Calculations on solid Yb(C11H24N3)(C5H5)2 (C11H24N3 has SMILES CC(C)[N-]C(=NC(C)(C)C)NC(C)C) (molecular crystal, space group Pbca, 8 formula units per primitive cell) with r2SCAN-D4//rev-vdW-DF2 (remark: the same calculation in rev-vdW-DF2 missed its lab check on differences between like compounds) yield a vibrationless sublimation energy Δ$_{sub}$E at 0 K of 120.9 kJ/mol, a ΔH$_{sub}$(298 K) estimated as ΔE$_{static}$ − 2RT of 115.9 kJ/mol and a dispersion component (D4) of the static energy of sublimation of 80.1 kJ/mol.

With HSE06, we obtain for Mn incorporated on the In sublattice in InP (charge -1, spin 5/2, about Td symmetry, nucleus: P with 4 In at 2.56 Å, 10.55 Å from the atom with the most spin, mean of 12 alike) (remark: the isotropic part lacks core polarization) a ³¹P A-tensor principal component of least magnitude of 0.52 MHz, a median-magnitude eigenvalue of A(³¹P) of 0.57 MHz and a strongest principal phosphorus-31 hyperfine coupling of 0.73 MHz.

Calculations on BAs (F-43m) at a substitutional O doping level of 5.7×10²⁰ cm⁻³ (As-site dopant fraction x = 1.56%) (periodic array of neutral dopants, at the undoped r2SCAN lattice, site symmetry mm2, no spin-orbit coupling) with TASK on r2SCAN geometries (remark: not checked against measurements; another form is close in energy, and other methods may prefer it) yield a spin-down (minority) shift on doping of the lowest branch of the split conduction band edge of -0.165 eV, a spectral weight of the lowest minority-spin CBM-derived level of 38 %, a doping-induced shift of the second-lowest level of the split conduction band edge (minority spin) of 0.053 eV, a 2nd-lowest E$_c$ sublevel spectral weight (minority spin) of 27 %, a doping-induced shift of the third-lowest level into which the conduction band edge splits, minority spin of 0.270 eV and a third-lowest split CB-edge level spectral weight, minority spin of 32 %.

Calculations on a V_O–N pair near the Al$_2$O$_3$/In$_{0.5}$Ga$_{0.5}$As(001) heterointerface, cation-terminated substrate (0.1 Å into the In0.5Ga0.5As from interface 1, the upper cation-terminated (001) face of In0.5Ga0.5As against Al2O3) with HISS (remark: one site in one model; shallow levels aren't counted; includes a wider rearrangement of the stack) yield a stable charge state at the VBM of In$_{0.5}$Ga$_{0.5}$As of 1 e and a stable charge state for the Fermi level at the In$_{0.5}$Ga$_{0.5}$As conduction band minimum of -1 e.

Calculations on the reaction Si-O + HBr → Si-Br + H-O of one molecule with one Si-O bond in amorphous silicon oxycarbide with 9% C and no H (modelled as Si42C10O64) (at one 1.67 Å bond picked for a low product, with the attacked Si bonded to 4 O, and the leaving O to 2 Si at an angle of 133° to the bond, with the molecule beside it, before it reacts) with r2SCAN+rVV10 (remark: the glass is a bond-switching model) yield a Si(attacked)–O(leaving) distance of 1.66 Å, a distance from the molecule-derived Br to the attacked Si site of 5.82 Å, a Br(molecule)–H(transferred) distance of 1.46 Å and an interatomic distance between the departing O and the migrating H of 4.92 Å.

Calculations on SiHCl2 adsorbed on Si-terminated IrSi(011) (axes b < a < c) precovered with 4.4 PF3 per nm² (1.57 nm² cell) with optB88-vdW//rev-vdW-DF2 (remark: the same calculation in rev-vdW-DF2 missed its lab check on clean surfaces) yield a formation energy taking HCl(g), SiH$_4$(g) and H$_2$(g) as reference states of -1.77 eV.

Calculations on the aqueous cleavage of the Si-N bond of Si(NH2)3-N(CH3)SiH3 (a cluster model of SiCN) by HF with H3O⁺ (3 further explicit waters, etchant at 1 mol/L, its parts already together, associative path) with r2SCAN-D4/SMD//B3LYP-D4 (remark: this method missed its lab check) yield a Gibbs free energy of TS4 (Si–F bond formation) relative to the separated reactants at 25 °C of -80.3 kJ/mol, a free energy of the adduct INT4 relative to the isolated reactants at 25 °C of -153.7 kJ/mol, a Gibbs energy of the sixth transition state relative to the separated reactants, H transfer, 25 °C of -127.7 kJ/mol, a free-energy change for forming the sixth intermediate (adduct) from the separated reactants at 25 °C of -129.9 kJ/mol and a relative Gibbs energy of transition state 7 (separated reactants = 0), Si–N bond cleavage, 25 °C of -110.9 kJ/mol.

Calculations on an O atom (in C5H14OSbSeSi; bonded to C and Sb; accepting an H bond from O) of the adsorbed product of the step O-Sb(OEt)2* + Se(SiMe3)2 → O-Sb(OEt)(Se(SiMe3))* + SiMe3(OEt) (earlier: Sb(OEt)3 binds at O-H and loses OEt as EtOH) on (101) surface of α-cristobalite SiO$_2$ with a single-silanol density of 4.9 nm⁻² (coverage 0.61 per nm²) with r2SCAN ΔSCF on r2SCAN+rVV10 geometries (remark: its lab check passed, but had no case like this; the product may have lower forms) yield an O 1s XPS shift due to initial-state effects, measured from the substrate's own peak of 0.02 eV.